Simulation summary

[r2SCAN+rVV10 on rev-vdW-DF2 geometries] bare Cu(111), ordered monolayer of the thiol C7H8S (R-SH → RS* + ½ H2, R = benzyl), 3.64 molecules per nm², 1 per cell (remark: not checked against measurements; without the metal adatoms that real thiolates bind): average reaction energy per adsorbate (uncoated surface and gas as reference, negative = favourable) = -1.82 eV
[BEEF-vdW on rev-vdW-DF2 geometries] clean Co(0001), ordered monolayer of the alkyne C10H18 (R-C≡CH → RCC* + ½ H2, R = octyl), grafting density 3.81 molecules/nm², 1 per simulation cell (remark: not checked against measurements): average reaction energy per adsorbate (uncoated surface and gas as reference, negative = favourable) = -1.75 eV, work function of the bare surface = 5.14 eV
[r2SCAN+rVV10 on rev-vdW-DF2 geometries] adsorbate-free α-Al2O3(0001), ordered monolayer of the amine C18H39N (R-NH2 → RNH2*, R = octadecyl), grafting density 3.41 molecules/nm², 2 per simulation cell (remark: not checked against measurements): average reaction energy per adsorbate (uncoated surface and gas as reference, negative = favourable) = -3.31 eV
[BEEF-vdW on rev-vdW-DF2 geometries] clean Au(111), ordered monolayer of the thiol C18H38S (R-SH → RS* + ½ H2, R = octadecyl), grafting density 5.49 molecules/nm², 2 per simulation cell (remark: not checked against measurements; without the metal adatoms that real thiolates bind; without the herringbone reconstruction): average reaction energy per adsorbate (uncoated surface and gas as reference, negative = favourable) = -0.98 eV
[optB88-vdW on rev-vdW-DF2 geometries] bare W(110), ordered monolayer of the alkyne C8H6 (R-C≡CH → RCC* + ½ H2, R = phenyl), 4.04 molecules per nm², 2 per cell (remark: not checked against measurements): average reaction energy per adsorbate (uncoated surface and gas as reference, negative = favourable) = -3.94 eV
[r2SCAN+rVV10 on rev-vdW-DF2 geometries] bare Ru(0001), ordered monolayer of the carboxylic acid C7H6O2 (R-COOH → RCOO* + ½ H2, R = phenyl), 4.54 molecules per nm², 2 per cell (remark: not checked against measurements): average reaction energy per adsorbate (uncoated surface and gas as reference, negative = favourable) = -1.91 eV, work function of the bare surface = 5.16 eV
[r2SCAN+rVV10 on rev-vdW-DF2 geometries] clean Mo(110), ordered monolayer of the phosphonic acid C12H27O3P (R-PO(OH)2 → RPO3* + H2, R = dodecyl), grafting density 3.58 molecules/nm², 1 per simulation cell (remark: not checked against measurements): average reaction energy per adsorbate (uncoated surface and gas as reference, negative = favourable) = -4.47 eV, work function of the bare surface = 4.76 eV
[rev-vdW-DF2] unfunctionalized Cu2O(111), ordered monolayer of the phosphonic acid C6H2F5O3P (R-PO(OH)2 → RPO3H* + H*, R = pentafluorophenyl, H* on a surface anion), grafting density 3.23 molecules/nm², 2 per simulation cell (remark: not checked against measurements; a non-stoichiometric surface may be more stable; includes a rearrangement of the surface): average reaction energy per adsorbate (uncoated surface and gas as reference, negative = favourable) = -2.68 eV, SAM formation energy per area vs the unfunctionalized surface and gas-phase precursor (favorable when negative) = -8.7 eV/nm²
[rev-vdW-DF2] clean monoclinic WO3(001), ordered monolayer of the sulfonic acid C8H18O3S (R-SO3H → RSO3* + H*, R = octyl, H* on a surface anion), grafting density 1.84 molecules/nm², 1 per simulation cell (remark: not checked against measurements; protons moved, so the layer isn't quite the equation's product): average reaction energy per adsorbate (uncoated surface and gas as reference, negative = favourable) = -1.80 eV, SAM formation energy per area vs the unfunctionalized surface and gas-phase precursor (favorable when negative) = -3.3 eV/nm²
[rev-vdW-DF2] adsorbate-free anatase TiO2(101), ordered monolayer of the thiol C2H6S (R-SH → RS* + H*, R = ethyl, H* on a surface anion), grafting density 5.17 molecules/nm², 2 per simulation cell (remark: not checked against measurements; protons moved, so the layer isn't quite the equation's product): average reaction energy per adsorbate (uncoated surface and gas as reference, negative = favourable) = -0.85 eV, SAM formation energy per area vs the unfunctionalized surface and gas-phase precursor (favorable when negative) = -4.4 eV/nm²
[r2SCAN+rVV10 on rev-vdW-DF2 geometries] bare monoclinic HfO2(001), ordered monolayer of the carboxylic acid C3H6O2 (R-COOH → RCOO* + H*, R = ethyl, H* on a surface anion), 2.53 molecules per nm², 2 per cell (remark: not checked against measurements; includes a rearrangement of the surface): average reaction energy per adsorbate (uncoated surface and gas as reference, negative = favourable) = -3.15 eV
[BEEF-vdW on rev-vdW-DF2 geometries] unfunctionalized TiN(100), ordered monolayer of the phosphonic acid C4H11O3P (R-PO(OH)2 → RPO3H* + ½ H2, R = butyl), grafting density 3.74 molecules/nm², 1 per simulation cell (remark: not checked against measurements): average reaction energy per adsorbate (uncoated surface and gas as reference, negative = favourable) = -2.78 eV, work function of the bare surface = 3.15 eV
[r2SCAN+rVV10 on rev-vdW-DF2 geometries] hydrogen-terminated silicon (111) surface with a single hydrogen atom on every outermost silicon atom, ordered monolayer of the alkyne C6H10 (Si-H* + R-C≡CH → Si-CH=CHR*, R = butyl), grafting density 5.21 molecules/nm², 2 per simulation cell (remark: not checked against measurements): average reaction energy per adsorbate (uncoated surface and gas as reference, negative = favourable) = -2.17 eV
[optB88-vdW on rev-vdW-DF2 geometries] clean Ta(110), ordered monolayer of the thiol C8H18S (R-SH → RS* + ½ H2, R = octyl), grafting density 3.72 molecules/nm², 2 per simulation cell (remark: not checked against measurements): average reaction energy per adsorbate (uncoated surface and gas as reference, negative = favourable) = -3.55 eV